crystal & symmetry & theory & remark & energy relative to the composition-weighted average of YScIn₂N₄ and YScAl₂N₄ in their Pmm2 forms [meV per atom] \\
\hline
InAlScYN₄ & No. 25 & LDA & doubtful: it includes the strain energy of another functional's geometry & 90.60 \\